First-principles data

Compound	Space group	Functional	m_e* [m0]
Na2MgPo2	Ibam	r2SCAN+rVV10	0.15
K2CeMgS4	P2/m	r2SCAN+rVV10	36.00
La2CuTiS5	Cmc21	r2SCAN	1.90
KBaMnO4	Pnma	r2SCAN+U	3.70
La3BeInS7	P63	r2SCAN	4.10
RbAtBr4	C2/c	r2SCAN+rVV10	2.10
C20H20N4	P-1	r2SCAN+rVV10	3.80
La4NiAl3O12	I4/mmm	r2SCAN+U	5.60
SrCa2N2	P-3m1	r2SCAN	0.37
NiFe2Br6Cl2	P-3	r2SCAN+U+rVV10	9.80
CuTaO3	C2/m	r2SCAN	4.10
CsSrCrCl6	P312	r2SCAN+U+rVV10	17.00
NaUCl6	C2/m	r2SCAN+rVV10	8.10
CdSbP	C2	r2SCAN+rVV10	0.24
Cs4La3BiS8	R-3m	r2SCAN+rVV10	0.65
Tl2NdSmSe4	P2/m	r2SCAN+rVV10	0.80